{"formula": "KCu4S3", "sg": "P4/mmm", "case": "Ba substituting for K, 1 in 4", "xc": "HSE12s", "density of states within about 0.4 eV of the Fermi level [states/eV per atom]": 0.302}
{"formula": "SrV2O5", "sg": "P21/m", "xc": "r²SCAN", "largest spin moment on one atom [μB]": 0.766}